[r²SCAN] amorphous In-Ga-Zn oxide (In:Ga:Zn = 3:1:1), O atom (bonded to 1 In, 1 Ga and 1 Zn; 3.90 Å from the defect) at interstitial H (charge -1; as a hydroxyl; nearest metals Zn at 2.5 Å, Ga at 2.7 Å, In at 2.7 Å, Zn at 2.7 Å and In at 2.9 Å) (remark: not checked against measurements; a learned potential made the glass; it may ionize in a larger cell; metals trap two of the electrons, and in HSE06 such forms are almost never as stable as charge +1; without the cell's charged background, about 0.2 eV higher per unit of positive charge; with the core hole its sign may differ): O 1s binding energy shift in the initial-state approximation, relative to the O mean in the pristine film = 0.01 eV, defect-induced initial-state shift in the O 1s binding energy of the same atom = 0.12 eV
[TASK] interstitial F near the interface of amorphous SiO2 on amorphous InGaZnO4, 1.7 Å into the amorphous InGaZnO4 from interface 2, bonded to 1 Ga + 1 Zn at charge +1, bonded to 1 In + 1 Zn at charge -1 (remark: one site in one model; one charge is only metastable; the glass itself may hold the carrier; includes a wider rearrangement of the stack; involves a charge at which the stack's own anions bond to each other; the defect moves or rebonds away from this site; its depth differs with its charge; the same calculation in HSE06 missed its lab check): +1/-1 CTL referenced to the VBM of amorphous InGaZnO4 = -0.24 eV
[r2SCAN+rVV10 on r2SCAN geometries] Cu (copper) [Fm-3m, No. 225], decohesion at a (111) layer of bismuth atoms substituting for copper, Bi coverage 6.03 atoms nm⁻² or 1 per 3 primitive 1×1 cells, no net cell charge, cleavage through a 2.06 Å interlayer gap (remark: not checked against measurements; the guests by themselves already part the crystal): W_sep(with Bi) − W_sep(pure) per Bi atom for rigid cleavage = -2.33 eV, maximum traction under rigid separation (estimated at the r2SCAN peak-traction opening) = 7.69 GPa, relative change in maximum cleavage stress with respect to the pristine crystal, estimated at the separation where the r²SCAN traction peaks = -68.0 %
[DD-r2SCAN + one-dimensional multiphonon theory with HSE06 coupling] β-trisilicon tetranitride [P63/m, No. 176], Si_N-H_i complex, on N bonded to 3 Si at 1.74 Å on average, magnetization 1 μB per cell at charge -1 and 0 μB per cell at charge -2, not the lowest-energy form at charge -1 (remark: one charge is never the lowest (negative U); the pair isn't bound at some charges; depends on where the coupling is taken; such values missed their lab check badly, and real capture can be far faster): σ_n (direct multiphonon, 300 K, q = -1) = 6e-21 cm²
[LAK on r2SCAN geometries] amorphous indium gallium zinc oxide with an atomic ratio of In:Ga:Zn = 5:1:3, In atom (bonded to 5 O; 2.22 Å from the defect) at an O vacancy holding one H (charge +1; as H on metal; the missing O was bonded to 2 In and 2 Zn; nearest metals Zn at 1.9 Å, Zn at 2.0 Å, In at 2.2 Å, In at 2.4 Å and Ga at 3.3 Å) (remark: such values missed their lab check, which had only other elements; a learned potential made the glass): ¹¹⁵In quadrupole coupling C_Q (eQV_zz/h) = -204 MHz
[HISS] amorphous Ga-Zn-O (Ga:Zn = 1:1) containing one interstitial N2 molecule (remark: a learned potential made the glass; not checked against measurements; a lower hop is often missed; one hop doesn't show how mobile it is): SD of the minimum one-step N2 hopping barrier across sites bordering voids (charge state 0) = 0.45 eV
[r2SCAN+rVV10] Si2Cl6/Pt(111), clean surface, molecular adsorption, coverage 0.94 nm⁻² (remark: at best metastable, as a reacted form is lower in r2SCAN+rVV10): Q_Bader(adsorbate), net = 0.03 e, adsorbate-induced work function change = -0.55 eV
[harmonic transition-state theory on r2SCAN+rVV10//rev-vdW-DF2] surface reaction SiH2Cl2* → SiH2Cl* + Cl* on silicon-terminated Mo3Si(110) precovered with 3.7 PF3/nm², surface cell area 1.35 nm² (remark: the same calculation in rev-vdW-DF2 missed its lab check on clean surfaces' barriers; the layer rearranges into a higher form than its reference, and a lower one may exist; an adsorbed state may be short-lived): log10 of the forward rate constant in s⁻¹ at 200 °C = 7.8, log10 of the forward rate constant in s⁻¹ at 300 °C = 8.7, log10 of the forward rate constant in s⁻¹ at 400 °C = 9.3
[r2SCAN+rVV10//rev-vdW-DF2] reaction Ir(CH2CHCHCH2)(Cp)* → Ir(CH2CHCCH2)(Cp)* + H* on Ir(111) precovered with 5.6 NH per nm², surface cell area 1.61 nm² (remark: the same calculation in rev-vdW-DF2 missed its lab check on clean surfaces' barriers; the layer has a lower arrangement that the search missed; counts from the reactant's rearranged layer; the top may be too high, as its layer is in a higher form than the reactant's; the search may have missed a lower arrangement of the layer; it binds differently on the clean surface): transition-state energy relative to that on the clean surface, both referenced to the gas phase = 0.93 eV
[r²SCAN] amorphous In-Ga-O with In:Ga = 1:1, O atom (bonded to 1 In and 2 Ga; 3.60 Å from the defect) at interstitial H (charge -1; as a hydroxyl; nearest metals In at 2.4 Å, Ga at 2.6 Å, In at 2.8 Å, Ga at 3.1 Å and Ga at 3.3 Å) (remark: such values missed their lab check; a learned potential made the glass; metals trap two of the electrons, and in HSE06 such forms are almost never as stable as charge +1): ¹⁷O quadrupole coupling C_Q (eQV_zz/h) = -6.13 MHz, EFG asymmetry parameter η = 0.82
[HSE06] diamond cubic Si [Fd-3m], N on Si's site next to S on Si's site, in its lowest form at each charge: charge-state +1 relaxation volume, Fermi level pinned to the valence band edge = -21.0 Å³, defect relaxation volume in charge state +1 at E_F = E_CBM = -23.8 Å³, formation energy shift per percent of tensile biaxial (001) strain, q = +1, at E_F = E_V = 161 meV/%, dE_f/dε for uniaxial stress ∥ [110] (ε > 0 in tension, q = +1, E_F = E_VBM, min. over orientations) = -16 meV/%, max. dE_f/dε over orientations (uniaxial stress ∥ [110], tensile ε > 0, q = +1, E_F = E_VBM) = 167 meV/%
[r2SCAN with HSE06 band edges] rhombohedral LaAlO3 [R-3c], interstitial F (remark: a lower state may be missing; such peaks were too low in GaN): luminescence peak if a centre of charge 0 captures an electron radiatively = 1.34 eV
[binary-encounter-Bethe (BEB) theory on Hartree-Fock orbitals with an ωB97M-V threshold] gaseous PHMe, name: hydrido(methyl)phosphorus (remark: this method missed its lab check): peak total electron-impact ionisation cross-section = 7.18 Å²
[r²SCAN] amorphous In-Zn-O with In:Zn = 1:5, Zn atom (bonded to 5 O; 2.59 Å from the defect) at interstitial H (charge -1; as a hydroxyl; nearest metals Zn at 2.4 Å, Zn at 2.4 Å, Zn at 2.4 Å, Zn at 2.6 Å and Zn at 2.7 Å) (remark: not checked against measurements; a learned potential made the glass; metals trap two of the electrons, and in HSE06 such forms are almost never as stable as charge +1; includes a lasting rearrangement of the glass; without the cell's charged background, about 0.2 eV higher per unit of positive charge; with the core hole its sign may differ): Zn 1s binding energy shift in the initial-state approximation, relative to the Zn mean in the pristine film = -0.09 eV, defect-induced initial-state shift in the Zn 1s binding energy of the same atom = -0.10 eV
[LAK with a full core hole on r2SCAN geometries] amorphous indium gallium zinc oxide with an atomic ratio of In:Ga:Zn = 2:3:1, O atom (of a hydroxyl; neighbours Ga at 2.02 Å (which has 5 O), Ga at 2.06 Å (5 O), Zn at 2.06 Å (5 O); H at 0.985 Å; 0.98 Å from the defect) at interstitial H (charge +1; as a hydroxyl; nearest metals Ga at 2.6 Å, Zn at 2.6 Å, Ga at 2.6 Å, Ga at 2.9 Å and Ga at 3.3 Å) (remark: such values missed their lab check; a learned potential made the glass): chemical shift of the O K absorption edge onset vs. the same atom with the defect absent = 1.67 eV, change in oxygen K-edge X-ray absorption centroid energy from that of the same atom without the defect = 0.94 eV
[harmonic transition-state theory on optB88-vdW//rev-vdW-DF2] cleavage of SiH3Cl* into SiH3* and Cl* on the (100) face of Co/Si-terminated CoSi predosed with 3.2 Me-amd per square nanometre, 1.56 nm² cell, Me-amd: N,N'-dimethylacetamidinate (remark: the same calculation in rev-vdW-DF2 missed its lab check on clean surfaces' barriers; the layer has a lower arrangement that the search missed): log10 of the reactive sticking coefficient at 300 °C, neglecting site blocking by the layer = -4.5